Calculated properties

Calculations on AgYF4 (space group P4/mmm) with RS-DDH yield a computed smallest direct gap of 6.617 eV and a median energy of the optical transitions of 16.02 eV. Calculations on Au8Sn3 (space group C2/m) with SevenNet-0 (machine-learned potential) (remark: doubtful: it relaxed to a cell whose proportions differ from the given one's by over 8%) yield a volume of 21 Å³ per atom. With GGA-PBEsol, we obtain for CePtSi (space group I4_1md) (at 4.5 GPa) a reflectance at 589 nm of 56.64 %, a refractive index at 589 nm of 2.435, an extinction coefficient at 589 nm of 3.266, a refractive index at 193 nm of 1.559 and an extinction coefficient at 193 nm of 2.025. With SCAN, we obtain for AgTaO3 (space group C2/m) a hole mass (harmonic mean over directions) of 1.351 m_e. With r²SCAN, we obtain for Hg2Zn5S7 (space group I-4m2) an energy of formation of -0.8 eV per atom. Calculations on W3SeS (space group Cmcm) with r2SCAN+D3(BJ) yield a density of 12.76 g/cm³, a mean distance to the nearest neighbour of 2.537 Å, a lattice constant a of 4.192 Å, a lattice constant b of 19.60 Å, a lattice constant c of 4.197 Å and a mean distance from the W site to its first shell of neighbours of 2.768 Å. With r²SCAN, we obtain for YInPt2O7 (space group Imma) a density of 9.115 g/cm³, a mean distance to the nearest neighbour of 2.050 Å, a lattice constant a of 7.116 Å, a lattice constant b of 7.161 Å, a lattice constant c of 10.09 Å and a mean distance from the Pt site to its 6 nearest neighbours of 2.007 Å. With M06-SX, we obtain for Cd3STe2 (space group P3m1) a computed band gap of 1.0 eV. With r2SCAN+D3(BJ), we obtain for W2MoS6 (space group P-6m2) a volume of 18 Å³ per atom. In the lab, unstrained CdSe (hexagonal, P63mc) shows a band gap of 1.74 eV. Calculations on CdSe (space group P42/mnm) (+4.5% biaxial strain in the (100) plane) with PBE0 yield a computed band gap of 1.9 eV. With EAM (force field), we obtain for Ti3MoAl2 (space group Cmmm) (+1.5% (100) biaxial strain) an energy relative to the unstrained cell of 4.029 meV/atom and a mean in-plane stress, positive in tension of 2.360 GPa. Calculations on ordered Sr2.5Ca0.5Mg2 (space group P4/mmm) with PET-OMat-S (machine-learned potential) yield an energy of formation of 0.0 eV per atom. Calculations on Mn3Ge (space group Pm-3m) with WC yield an orbital moment of the most magnetic element of 0.023 μB. Calculations on Sn2Pt3SSe9 (space group Cm) with rMS-RPBEl (remark: doubtful: it includes the strain energy of another functional's geometry) yield an energy of formation of -0.3 eV per atom. With TM, we obtain for CuAl2O4 spinel ([111] axis strained uniaxially by +1%) a net moment of 0.1 μB per atom. With r²SCAN, we obtain for ZrPd7Pt (space group Imm2) (on the lattice of WPd7Pt) a density of states within about 0.2 eV of the Fermi level of 0.840 states/eV per atom.